Calculated properties

When Mg6ZnGa (I4/mmm) is calculated with DFT-r2SCAN, the average atomic basin volume of magnesium from Bader analysis is 16.1 Å^3, the average atomic basin volume of zinc from Bader analysis is 30.5 Å^3 and the average atomic basin volume of gallium from Bader analysis is 35.3 Å^3.

We ran DFT-r2SCAN on HfMn6Sn6 (P6/mmm) and found that its average atomic basin volume of hafnium from Bader analysis is 17.4 Å^3, its average atomic basin volume of manganese from Bader analysis is 13.6 Å^3 and its average atomic basin volume of tin from Bader analysis is 23.9 Å^3.